DFT results

| Crystal | Symmetry | System | Method | Remark | Result |
|---|---|---|---|---|---|
| C4Nb3Ta | Pm-3m | point defect W_Ta, site fraction 1/4 | WC | doubtful: it includes the strain energy of another functional's geometry | energy of substitution 1.62 eV |
| Mo3Si4 | I4/mmm | - | rMS-RPBEl | - | calculated band gap 0.00 eV |
| Ge2Sb4S3Te5 | Cm | neutral S-on-Sb antisite (next to 3 S and 3 Te), 42-atom cell, from the pure elements | rev-vdW-DF2 | doubtful: it includes the strain energy of another functional's geometry | defect formation enthalpy ΔH_f 1.34 eV |
| Ba3LaO4 | P-1 | point defect Cl_O (next to 4 Ba and 2 La), site fraction 1/16 | HSE | - | density of states N(E) averaged over approximately E_F ± 0.4 eV 0.238 states/eV per atom |
| Ni6GeTe2 | I4mm | P substituting for Te (8-fold site), 1 in 8 | PET-MAD-S 1.6 (machine-learned potential) | - | energy of substitution -1.08 eV |
| GaInN2 | Pm | point defect Sc_In (site 2 of 3), site fraction 1/6 | r²SCAN | - | energy of substitution -3.45 eV |
| Cl4CuSr | I4/mcm | - | GGA-PBEsol | - | net spin moment 0.16 μ_B/atom |
| Ga2SeTe | P3m1 | - | rev-vdW-DF2 | - | effective mass of electrons 0.10 mₑ |